DFT results

Q: What does r2SCAN give for Ca2FeReO6 (space group P21/c)?
A: The net magnetization is 0.30 μ_B/atom.
When Ca2FeReO6 (P21/c) is measured, the saturation moment per atom is 0.22 μB (double perovskite, 4.2 K, at 5 T).

Q: What does r2SCAN give for Mn2Ba2As2O (space group #12)?
A: The net magnetization is 0.00 μ_B/atom.

Task: estimate the r2SCAN result for gersdorffite-P213 (nickel sulfarsenide).
Answer: net magnetization 0.06 μ_B/atom

Q: What does r2SCAN+U give for VTiO3 (space group #161)?
A: The net magnetization is 0.00 μ_B/atom.

Task: estimate the r2SCAN result for CaCu5-type Ni5Yb.
Answer: net magnetization 0.46 μ_B/atom
In experiments on Ni5Yb (P6/mmm), the saturation moment per atom is 0.6 μB (CaCu5 type, along c, saturation moment per rare earth ion, Ni non-magnetic).

Task: estimate the r2SCAN result for Cu3V2O8 (space group P21/c).
Answer: net magnetization 0.00 μ_B/atom

Task: estimate the r2SCAN result for IrZnLa2O6 (space group #14).
Answer: net magnetization 0.10 μ_B/atom

Task: estimate the r2SCAN result for BaCuSe2O6 (space group #31).
Answer: net magnetization 0.10 μ_B/atom